Calculated properties

When a Si•(O₂Si) dangling bond near the Si(001)/SiO2 boundary in interface model 2 (0.9 Å into the amorphous SiO2 from interface 1, total charge 0, reaction: Si-H + H2S → Si-SH + H2) is calculated with r²SCAN+rVV10 + transition-state theory with a kT/h prefactor (remark: one path at one site in one model; not checked against measurements), the base-10 logarithm of the zero-point-corrected forward rate in s⁻¹ at 125 °C is -6.6, the base-10 logarithm of the zero-point-corrected forward rate in s⁻¹ at 400 °C is 1.6, the log10 of the ZPE-corrected reverse rate constant in s⁻¹ at 125 °C is -2.6 and the log10 of the ZPE-corrected reverse rate constant in s⁻¹ at 400 °C is 4.0.